First-principles data

anatase (TiO2), +2% equibiaxial strain in (100) by r2SCAN meta-GGA → E(ε) − E(0) 7.999 meV per atom, direction-averaged in-plane stress σip (positive for tension) 5.601 GPa
Ca3SiO in Imma, no. 74, (001) plane strained biaxially by +2%, remaining dimensions unchanged by r²SCAN+D3(BJ) → E(ε) − E(0) 8.242 meV per atom, direction-averaged in-plane stress σip (positive for tension) 3.098 GPa
Hf2Pd3Ag in P4mm, +1% uniaxial strain along [001], other dimensions held by PET-OMat-S (machine-learned potential) → E(ε) − E(0) 1.218 meV per atom, stress along the uniaxial loading direction (positive for tension) 2.174 GPa
alpha-Bi2O3, +1.6% equibiaxial strain in (001) by r2SCAN meta-GGA → E(ε) − E(0) 2.752 meV per atom, direction-averaged in-plane stress σip (positive for tension) 1.562 GPa
Si3C in Pmn21, -1% biaxial strain in the (100) plane by Tersoff (force field) → E(ε) − E(0) 3.024 meV per atom, direction-averaged in-plane stress σip (positive for tension) -3.428 GPa
SrClBr in R-3m, no. 166, (11-20) plane strained biaxially by +1%, remaining dimensions unchanged by r2SCAN meta-GGA → E(ε) − E(0) 1.348 meV per atom, direction-averaged in-plane stress σip (positive for tension) 0.674 GPa
TaRuSb in F-43m, no. 216, under uniaxial strain of +1.2% in the [001] direction by GGA-PBEsol → E(ε) − E(0) 1.580 meV per atom, stress along the uniaxial loading direction (positive for tension) 2.293 GPa
Cu2Sc2STe3 in C2, +1.5% biaxial strain in the (100) plane, other dimensions held by DFT-LDA → E(ε) − E(0) 4.183 meV per atom, direction-averaged in-plane stress σip (positive for tension) 1.981 GPa
Zr3TiO8 in P-43m, no. 215, +1.6% equibiaxial strain in (001) by AM05 → E(ε) − E(0) 6.669 meV per atom, direction-averaged in-plane stress σip (positive for tension) 6.351 GPa
chalcopyrite CdSnAs2, under uniaxial strain of +2% in the [110] direction by r2SCAN meta-GGA → E(ε) − E(0) 2.344 meV per atom, stress along the uniaxial loading direction (positive for tension) 1.317 GPa
MoN2 in P6_3/mmc, no. 194, +2.4% [1-100] uniaxial strain, lateral dimensions fixed by DFT-LDA → E(ε) − E(0) 9.150 meV per atom, stress along the uniaxial loading direction (positive for tension) 12.85 GPa
NiAs-type ScTe, under uniaxial strain of -2% in the [1-100] direction by HISS (remark: doubtful) → E(ε) − E(0) 2.361 meV per atom
Al5PBi2Sb2 in R3m, no. 160, +0.8% equibiaxial strain in (0001) by PET-OMat-S (machine-learned potential) → E(ε) − E(0) 1.274 meV per atom, direction-averaged in-plane stress σip (positive for tension) 0.837 GPa
Al4P2AsSb in R3m, no. 160, +1.5% equibiaxial strain in (0001) by PET-OMAD-S (machine-learned potential) → E(ε) − E(0) 4.398 meV per atom, direction-averaged in-plane stress σip (positive for tension) 2.017 GPa
Al2BP2As in I-4m2, no. 119, -2.4% equibiaxial strain in (001) by DFT-LDA → E(ε) − E(0) 11.56 meV per atom, direction-averaged in-plane stress σip (positive for tension) -4.427 GPa
GaAlN2 in P3m1, +2.4% biaxial strain in the (10-10) plane by r2SCAN meta-GGA → E(ε) − E(0) 15.93 meV per atom, direction-averaged in-plane stress σip (positive for tension) 9.597 GPa
SrPb2O2I2 in C2/m, +3% biaxial strain in the (001) plane, other dimensions held by rVV10 → E(ε) − E(0) 11.88 meV per atom, direction-averaged in-plane stress σip (positive for tension) 2.045 GPa
YPb2 in Cmcm, no. 63, +1.5% equibiaxial strain in (100) by HSEsol+SOC → E(ε) − E(0) 2.995 meV per atom, direction-averaged in-plane stress σip (positive for tension) 1.153 GPa
Cu3PS4 in Pmn21, +1.6% biaxial strain in the (001) plane, other dimensions held by r2SCAN meta-GGA → E(ε) − E(0) 5.322 meV per atom, direction-averaged in-plane stress σip (positive for tension) 2.985 GPa
Ge2SiN4 in Imma, -2.25% biaxial strain in the (001) plane by GGA-PBEsol → E(ε) − E(0) 14.14 meV per atom, direction-averaged in-plane stress σip (positive for tension) -11.11 GPa
cubic InN, (110) plane strained biaxially by -4.5%, remaining dimensions unchanged by SevenNet-l3i5 (machine-learned potential) → E(ε) − E(0) 63.17 meV per atom, direction-averaged in-plane stress σip (positive for tension) -15.05 GPa
Mg2SSe in R-3m, no. 166, (0001) plane strained biaxially by +1%, remaining dimensions unchanged by r2SCAN meta-GGA → E(ε) − E(0) 2.035 meV per atom, direction-averaged in-plane stress σip (positive for tension) 1.755 GPa
LiO in P-62m, no. 189, under uniaxial strain of +1% in the [1-100] direction by optB88-vdW → E(ε) − E(0) 0.397 meV per atom, stress along the uniaxial loading direction (positive for tension) 1.516 GPa
InAlB2N4 in Pm, no. 6, under uniaxial strain of -2.25% in the [001] direction by MS1 → E(ε) − E(0) 5.889 meV per atom, stress along the uniaxial loading direction (positive for tension) -9.050 GPa